Compound  Space group  Theory  Lowest zone-center optical phonon frequency (negative if imaginary) [cm-1]
LaMgNO  Pmc2_1  HSE06  88.93
NbMn4Mg  F-43m  MACE-MPA-0 (machine-learned potential)  80.09